DFT results

When a loss peak (mostly the Ge-H stretch of GeH bonded to three Ge) in the infrared difference spectrum (after less before, reacting groups only, field normal to the surface, 20 cm-1 line width) of the step GeH4(g) → GeH3* + H* (at two bonded surface atoms (bare Ge and bare Ge)) on otherwise H-covered Ge(110) (1.4 nm² cell) is calculated with r2SCAN+rVV10 (remark: not checked against measurements; the product may have lower forms), the infrared intensity lost (per cell, as that of one line of the same height) is 17 km/mol.

When a loss peak (mostly the O-H stretch of hydrogen-bonded OH bonded to Si) in the infrared difference spectrum (after less before, reacting groups only, field normal to the surface, 20 cm-1 line width) of the step O-H* + O-HfBr3* → (O)2HfBr2* + HBr (earlier: HfBr4 binds at O-H and loses Br as HBr) on amorphous SiO2 with 4.1 OH per nm² (1.5 nm² cell) is calculated with r2SCAN+rVV10 (remark: not checked against measurements; one small patch, and a learned potential made the glass; the product may have lower forms), the infrared intensity lost (per cell, as that of one line of the same height) is 22 km/mol.

We ran r2SCAN+rVV10 on a loss peak (mostly the O-H stretch of hydrogen-bonded OH bonded to three Al) in the infrared difference spectrum (after less before, reacting groups only, field normal to the surface, 20 cm-1 line width) of the step O-H* + SiMe3(NMe2) → O-SiMe3* + HNMe2 on hydroxylated alpha-Al2O3 (1-102) carrying 4.1 × 10¹⁴ terminal and 4.1 × 10¹⁴ bridging OH per cm² (cell area 1.2 nm²) (remark: not checked against measurements; the product may have lower forms) and found that its infrared intensity lost (per cell, as that of one line of the same height) is 420 km/mol.

When a loss peak (mostly the Si-H stretch of SiH bonded to three Si) in the infrared difference spectrum (after less before, reacting groups only, field normal to the surface, 20 cm-1 line width) of the step AsH3(g) → AsH2* + H* (at two bonded surface atoms (bare Ge and bare Ge)) on (110)-oriented silicon with hydrogen surface termination outside the reaction site (cell area 1.3 nm²) is calculated with r2SCAN+rVV10 (remark: not checked against measurements; the product may have lower forms), the infrared intensity lost (per cell, as that of one line of the same height) is 24 km/mol.